Simulation summary

Task: estimate the r2SCAN on r2SCAN+rVV10 geometries result for the N-on-O substitution at the (101) wall between head-to-tail 90° domains in tetragonal PbTiO3 (q = -1, defect site (0.5, 0, 0.5) in the nonpolar parent cell, 89 Å² of wall per defect) (remark: not checked against measurements; the periodic cell distorts the wall's potential step; uncorrected for its images' field, which can attract the wall; a lower bound).
Answer: highest overall climb for the wall to pass the defect (easier direction) 0.103 eV and highest overall climb for the wall to pass the defect (harder direction) 0.146 eV